| crystal | space group | method | formation energy [eV/atom] |
|---|---|---|---|
| ordered YTe₀.₇₅Se₁.₂₅ | Fmm2 | r2SCAN meta-GGA | -1.6 |